Computed values

At the ωB97X-D3(BJ) level, gaseous HfF4(CO) (name: carbonyltetrafluorohafnium) shows a largest F-Hf-F angle of 115 degrees.